DFT results

- RbMg₄Bi₃ in P4/mmm: DFT-PBEsol calculated Eg^dir 0.449 eV
- C₄H₆Cl₁₀Si₄ in P-1, at 8 gigapascals: HSE06+D3(BJ) calculated Eg^dir 6.111 eV, hole effective mass (harmonic mean over directions) 1.551 m₀